Calculated properties

According to harmonic transition-state theory on r2SCAN+rVV10//rev-vdW-DF2, the reaction TaCp2(NH)* + H* → TaCp(NH)* + CpH* on N-terminated ε-TaN(10-11) (remark: the same calculation in rev-vdW-DF2 missed its lab check on barriers; the barrier may be far too high, as the path may not begin at the reactant's lowest pose; the path's real top is probably higher; only an estimate, as no saddle converged) has a lg(kf/s⁻¹) at 200 °C, site-normalised, unit coverages of -9.9, a lg(kf/s⁻¹) at 300 °C, site-normalised, unit coverages of -5.3, a lg(kf/s⁻¹) at 400 °C, site-normalised, unit coverages of -2.0 and a log₁₀(k_−1/s⁻¹), reverse step, per site with θ = 1 for each reacting adsorbate, T = 300 °C of -6.0.
According to LAK on r2SCAN geometries, an O atom (bonded to 1 In and 3 Zn; 3.09 Å from the defect) at interstitial H (charge -1; as a hydroxyl; nearest metals Zn at 2.5 Å, Zn at 2.5 Å, Zn at 2.5 Å, Zn at 2.6 Å and Zn at 3.1 Å) in amorphous In-Zn oxide (In:Zn = 1:5) (remark: such values missed their lab check; a learned potential made the glass; it may ionize in a larger cell; metals trap two of the electrons, and in HSE06 such forms are almost never as stable as charge +1) has a ¹⁷O QCC (C_Q) of 4.82 MHz.
According to LC-ωPBE-D3(BJ)/SMD//B3LYP-D4 with no outer waters, the aqueous conversion of [Ti(C6H6O7)(OH)(H2O)2] (distorted octahedral, doublet, ligand bound by 1 alcohol OH and 2 carboxyl O, protonated at carboxyl O and coordinated alcohol O) to [Ti(C6H5O7)(H2O)3] (octahedral, doublet, ligand bound by 1 alcohol O and 2 carboxyl O, protonated at carboxyl O) (balanced by liquid water; ligand, in any protonation state: citrate) (remark: not checked against measurements) has a standard Gibbs free energy change at 25 °C of -4.2 kJ/mol.
According to DFT-r2SCAN, a Zn atom (bonded to 4 O; 3.25 Å from the defect) at an O vacancy (charge +2; the missing O was bonded to 2 Ga and 1 Zn; nearest metals Ga at 1.9 Å, Zn at 2.3 Å, Ga at 2.6 Å, Zn at 3.2 Å and Zn at 3.2 Å) in amorphous 1:2:1 indium-gallium-zinc oxide (remark: not checked against measurements; a learned potential made the glass; without the cell's charged background, about 0.2 eV higher per unit of positive charge; with the core hole its sign may differ) has a Zn 1s XPS binding energy shift (initial-state approximation) referenced to the mean of all Zn sites in the defect-free film of 0.19 eV and a Zn 1s binding energy shift in the initial-state approximation, relative to the same atom without the defect of -0.12 eV.
At the r2SCAN+rVV10 level, a surface O atom (bonded to H and Al, and to Nb of the adsorbate; donating an H bond to O; 0.8 Å above the adsorbate-free surface's top heavy atom) beside intact adsorbed NbCl5 on hydroxylated α-Al2O3(0001) slab carrying 15.3 bridging OH groups per square nanometer of surface (coverage 0.73 per nm²) (remark: a bond of the surface opens) shows a r(O-H) of 1.00 angstrom, a r(O-Al) of 2.17 angstrom, an O–Nb(ads) bond length of 2.05 angstrom and a H···O distance as donor D in D–H···O of 1.76 angstrom.
At the r2SCAN+rVV10 level, the reaction SiH3Cl(g) → SiH3* + Cl* (dissociative adsorption) at the two atoms of one dimer (bare Si and bare Si) on 2×1-reconstructed 3C-SiC(001) surface, otherwise fully H-terminated (1.52 nm² cell) (remark: this method missed its lab check on barriers; no saddle was found; the barrier from the intact adsorbed state is unknown) shows an Ea (relative to the path's starting point) of 0.00 eV.
At the r2SCAN+rVV10 level, a free-standing (010) slab of polar orthorhombic (Pca21) ZrO2 with 6 cation layers (polar axis c, with 1 HF taken up on each face per 27 Å² cell) (remark: not checked against measurements; the bare film is only metastable) shows an adsorption energy per HF relative to the bare film (negative if favorable) of -2.418 eV.
According to r2SCAN on r2SCAN+rVV10 geometries, one He atom in a-Y2Si2O7 (at one cell's lowest site, centred 2.56 Å from the nearest atom of the undisturbed glass, closest contact He to O 2.60 Å) (remark: not checked against measurements; a learned potential made the glass) has a solution energy (relative to the free gas, negative if bound) of 0.10 eV.